DFT results

orthorhombic CoNiAgCu (Pmm2), Pd_Ag center, site fraction 1/8 by PBEsol => density of states within about 0.4 eV of the Fermi energy 1.109 states/eV per atom, spin polarisation in the vicinity of the Fermi level -64.69 %, total spin moment m_s of the cell 17.06 Bohr magnetons, highest spin magnetic moment among all atomic sites 1.750 Bohr magnetons
tetragonal TiAgAuGa (P4/nmm) by PBEsol => density of states within about 0.4 eV of the Fermi energy 0.677 states/eV per atom, spin polarisation in the vicinity of the Fermi level 0.34 %, highest spin magnetic moment among all atomic sites 0.693 Bohr magnetons, enthalpy of mixing ΔH_mix from the P4/mmm end members TiAu2Ga and TiAg2Ga -15.26 meV atom⁻¹
monoclinic BaIrRhGa5 (C2/m) by HSE06 => density of states within about 0.4 eV of the Fermi energy 0.360 states/eV per atom, enthalpy of mixing ΔH_mix from the Immm end members BaIr2Ga5 and BaRh2Ga5 -1.252 meV atom⁻¹
rhombohedral Mo3N2 (R-3m), O_N center, site fraction 1/14 by r²SCAN => density of states within about 0.4 eV of the Fermi energy 0.528 states/eV per atom
orthorhombic MgCu2O4 (Imma), V_Cu⁰ center (4-fold site), 28-site supercell by PBEsol => density of states within about 0.4 eV of the Fermi energy 0.689 states/eV per atom, spin polarisation in the vicinity of the Fermi level -19.70 %, total spin moment m_s of the cell 2.193 Bohr magnetons, highest spin magnetic moment among all atomic sites 0.403 Bohr magnetons
tetragonal Sr2Au3Zn4Al (P-4m2) by r²SCAN+SOC => density of states within about 0.4 eV of the Fermi energy 0.421 states/eV per atom
monoclinic Y4SiPTe2 (P2/m) by r²SCAN => density of states within about 0.4 eV of the Fermi energy 0.272 states/eV per atom, isotropic shear modulus μ (Hill approximation) 46.82 GPa, aggregate Young's modulus Y (VRH) 115.0 GPa, Poisson's ratio from the Hill-averaged bulk and shear moduli 0.229, polycrystalline longitudinal sound velocity 5.058 km/s, polycrystalline transverse sound velocity 3.000 km/s
monoclinic Ba2GeTe5 (Cm), V_Te⁰ center (site 3 of 4), 32-site supercell by HSE06 => density of states within about 0.4 eV of the Fermi energy 0.076 states/eV per atom
Mo2CuAl9 (P312), neutral Mo vacancy (next to 12 Al), 36-atom cell by HSE12 => density of states within about 0.4 eV of the Fermi energy 0.315 states/eV per atom
Na2TcI6 (R-3), Cl substituting for I, 1 in 24 by OFR2 => density of states within about 0.4 eV of the Fermi energy 0.837 states/eV per atom
monoclinic Ta4V2Si5 (C2/c), As_Si center (next to 3 Si, 5 Ta and 2 V), site fraction 1/20 by LDA => density of states within about 0.4 eV of the Fermi energy 0.566 states/eV per atom
tetragonal Zr2Ru3In (P4/mmm), In_Ru⁰ center (next to 4 In, 6 Ru and 4 Zr), 24-site supercell by SCAN+rVV10 => density of states within about 0.4 eV of the Fermi energy 0.285 states/eV per atom
δ-Pd2Al3, Ti_Pd center, site fraction 1/18 by r²SCAN => density of states within about 0.4 eV of the Fermi energy 0.294 states/eV per atom
tetragonal W2GaSi3 (P4mm), W_Ga⁰ center, 24-site supercell by vdW-DF3-opt1 => density of states within about 0.4 eV of the Fermi energy 0.241 states/eV per atom
trigonal Ba3CaIr2O9 (P-3m1), V_Ba⁰ center (site 2 of 2), 30-site supercell by BEEF-vdW => density of states within about 0.4 eV of the Fermi energy 0.657 states/eV per atom, spin polarisation in the vicinity of the Fermi level 0.89 %, total spin moment m_s of the cell 2.2 Bohr magnetons, highest spin magnetic moment among all atomic sites 0.997 Bohr magnetons
orthorhombic LaYTe2O2 (Aea2) by SCAN+rVV10 => density of states within about 0.4 eV of the Fermi energy 0.191 states/eV per atom